Crystal	Case	Functional	Remark	Result
initially pristine α-Al2O3(0001) with HF adsorbed at 7.3 nm⁻²	1.37 nm² cell	HSE06//r2SCAN+rVV10	a rebuilt layer, which a real surface needn't reach	shift of the vacuum level from the unmodified surface, relative to the potential deep in the slab 1.57 eV
perfect crystal of hcp Ru	pulled normal to (10-12) at 0 K with the lateral lattice held and no shear, in its smallest cell, which allows no slip, tension positive	r²SCAN	-	normal stress σn (ε = 14.25%) 40.7 GPa; normal stress σn (ε = 15%) 40.3 GPa; normal stress σn (ε = 18%) 38.5 GPa; normal stress σn (ε = 21%) 37.7 GPa